With HSE06 hybrid DFT, we obtain for a N–F defect pair (N_{O}–F_{O}) in α-Al2O3 (R-3c, No. 167) (lowest formation energy configuration for each q) (remark: the supercell may bias an open shell's anisotropy; its two charges lie on unlike sites or axes; not checked against measurements) a defect level E(+1/0) − Ev, hydrostatic strain with ΔV/V₀ = -1.5% of 2.361 eV, a defect level E(+1/0) − Ev, hydrostatic strain with ΔV/V₀ = +1.5% of 2.363 eV, a (+1/0) charge transition level above the VBM at -2% biaxial strain in the (001) plane of 2.305 eV, a (+1/0) charge transition level above the VBM at +2% biaxial strain in the (001) plane of 2.222 eV, a (+1/0) charge transition level above the VBM at -1% strain under uniaxial stress along [100], most favorable defect orientation of 2.349 eV and a (+1/0) charge transition level above the VBM at +1% strain under uniaxial stress along [100], most favorable defect orientation of 2.357 eV.
Calculations on oxygen vacancy in amorphous In–Ga–Zn–O (In:Ga:Zn = 4:2:3) (mean over O[2Ga+1Zn] environments) with r2SCAN meta-GGA (remark: a learned potential made the glass; not checked against measurements) yield an energy relative to the mean O site, charge state +2 of 0.38 eV.
Calculations on NH on Si-terminated tetragonal MoSi2(112) with 9.7 preadsorbed N atoms per nm² (supercell area of 1.24 nm²) with r²SCAN+rVV10//rev-vdW-DF2 (remark: the same calculation in rev-vdW-DF2 missed its lab check on clean surfaces; the surface itself rearranges; the layer has a lower arrangement that the search missed; may include a further rebuilding of the surface) yield a ΔE_form (ref. NH3(g) and H2(g)) of -1.31 eV and an adsorption energy relative to that on the clean surface (positive = destabilized) of -0.71 eV.
Calculations on the gas-phase dissociative electron attachment e⁻ + SiMe3(NEt2) → SiMe2(NEt2)⁻ + CH3 with r²SCAN-D4//ωB97X-D3(BJ) (remark: not checked against measurements) yield a 0 K thermochemical threshold energy of 2.83 eV.
Calculations on gaseous WOBr4 (name: tetrabromooxotungsten) with ωB97M-V//ωB97X-D3(BJ) yield a proportion of Br 4p character in the vertically ionised molecular orbital of 100 % and a r.m.s. radius of the orbital that loses an electron on vertical ionisation of 2.5 Å.
Calculations on Hdmap adsorbed on Al-terminated θ-CuAl2(001) (Hdmap: 1-dimethylamino-2-propanol) with rev-vdW-DF2 (remark: this method missed its lab check) yield a surface binding energy of the adsorbate, Eb (negative if bound) of -1.26 eV and a ΔEf [CH4(g)/H2O(g)/NH3(g)/H2(g) reference] of 3.25 eV.
With rev-vdW-DF2, we obtain for the surface reaction HCHO_ads → HCO_ads + H_ads on single-crystal Ru(10-11) (remark: not checked against measurements) an energy of reaction with all species adsorbed separately of -0.51 eV.
Calculations on a Ga atom (bonded to 4 O at 1.83 to 1.90 Å) in amorphous InGaZnO4 (defect-free, quenched sample 2) with LAK on r²SCAN geometries (remark: such values missed their lab check; a learned potential made the glass) yield a ⁷¹Ga quadrupolar coupling constant C_Q of -16.6 MHz.